| Compound | System | Functional | Remark | Coverage-induced change in adsorption energy from the clean surface (positive if weaker) [eV] |
|---|---|---|---|---|
| Rh(acac)(CO)2 adsorbed on Rh(211) precovered with 7.3 CO per nm² | 1.78 nm² cell, acac: acetylacetonate | optB88-vdW//rev-vdW-DF2 | the same calculation in rev-vdW-DF2 missed its lab check on clean surfaces; an adsorbed state may be short-lived; it binds differently on the clean surface | 1.68 |
| atomic Cl adsorbed on Ni/Si-terminated NiSi(111) precovered with 1.9 dmap per nm² | 1.54 nm² cell, dmap: 1-dimethylamino-2-propoxide | rev-vdW-DF2 | this method missed its lab check on clean surfaces; the layer has a lower arrangement that the search missed; the clean surface's cell may differ in width | -0.01 |
| atomic I adsorbed on Ru(0001) precovered with 1.3 PhEt per nm² | 1.59 nm² cell, PhEt: ethylbenzene | RPBE//rev-vdW-DF2 | the same calculation in rev-vdW-DF2 missed its lab check on clean surfaces; the clean surface's cell may differ in width | 0.18 |
| Co(Me-amd)2 adsorbed on Si-terminated CoSi2(111) precovered with 8.1 Cl per nm² | 1.49 nm² cell, Me-amd: N,N'-dimethylacetamidinate | r²SCAN+rVV10//rev-vdW-DF2 | the same calculation in rev-vdW-DF2 missed its lab check on clean surfaces; the surface itself rearranges; includes a transfer of charge that depends on the cell, and is probably overstated; may be bound too weakly, as this method favours another spin; it binds differently on the clean surface | 2.14 |
| CH3CH2I adsorbed on Ir(111) precovered with 3.1 acac per nm² | 1.61 nm² cell, acac: acetylacetonate | RPBE//rev-vdW-DF2 | the same calculation in rev-vdW-DF2 missed its lab check on clean surfaces; the layer has a lower arrangement that the search missed; the search may have missed a lower arrangement of the layer; the clean surface's cell may differ in width; it binds differently on the clean surface | 0.27 |
| NH3 on acac-precovered Mo(110) (2.3 acac/nm²) | 1.75 nm² cell, acac: acetylacetonate | r²SCAN+rVV10//rev-vdW-DF2 | the same calculation in rev-vdW-DF2 missed its lab check on clean surfaces; the layer has a lower arrangement that the search missed; the clean surface's cell may differ in width | 0.16 |
| SiH3SiH2SiH2* on C6H6-precovered Si-terminated t-MoSi2(112) (1.8 C6H6 per nm²) | 1.65 nm² cell | RPBE//rev-vdW-DF2 | the same calculation in rev-vdW-DF2 missed its lab check on clean surfaces; an adsorbed state may be short-lived; the clean surface's cell may differ in width | 0.40 |
| SiH2I adsorbed on Co/Si-terminated CoSi(100) precovered with 1.9 (Cp) per nm² | 1.56 nm² cell | RPBE//rev-vdW-DF2 | the same calculation in rev-vdW-DF2 missed its lab check on clean surfaces; the clean surface's cell may differ in width | 0.27 |
| HCl adsorbed on Si-terminated MnP-type RhSi(011) (axes b < a < c) precovered with 8.8 Cl per nm² | 1.58 nm² cell | optB88-vdW//rev-vdW-DF2 | the same calculation in rev-vdW-DF2 missed its lab check on clean surfaces; it binds differently on the clean surface | 0.13 |